With r2SCAN+U, we obtain for FeTiSbO6 [P42nm] a one-dimensional rms displacement of Fe atoms at 0 K of 0.039 Å, a one-dimensional rms displacement of Ti atoms at 0 K of 0.039 Å, a one-dimensional rms displacement of Sb atoms at 0 K of 0.028 Å and a one-dimensional rms displacement of O atoms at 0 K of 0.053 Å. With r2SCAN+rVV10, we obtain for AgAuAl2Te4 [I-4] (temperature: 300 K) a cubic force at classical thermal amplitudes (% of harmonic) of 22, a four-phonon scattering as a percentage of all scattering of heat-carrying phonons of 32 and a wave-like tunneling share of κL in percent of 25. Calculations on holes in Li2BaMg2Ge2 [R-3m] with r2SCAN + spin-orbit coupling (remark: The undoped crystal's own electrons and holes change the coefficient by 10 μV/K or more up to 10²⁰ per cm³ at 300 K, up to 10²⁰ at 600 K and up to 10²⁰ at 900 K, and the second set's often at heavier doping and lower temperature too. Those values, of which some even have their sign reversed, hang on the overlap, and on giving electrons and holes the same relaxation time. r2SCAN can close a real gap. HSE06 gives these bands no gap) yield a maximum power factor divided by relaxation time at 300 K of 4.3 ×10¹⁰ W/(m K² s), a maximum power factor divided by relaxation time at 600 K of 11 ×10¹⁰ W/(m K² s) and a maximum power factor divided by relaxation time at 900 K of 23 ×10¹⁰ W/(m K² s). With r2SCAN+U and HSE06, we obtain for MgGaVO4 [Imma] (remark: has imaginary modes) a high-frequency dielectric constant of 3.82, a refraction index of 1.96, a refractive index anisotropy (Δn) of 0.065, a normal-incidence reflectance below the band gap of 0.105, an αel of 8.34 Å³ per formula unit and a highest polar LO phonon frequency of 781 cm⁻¹.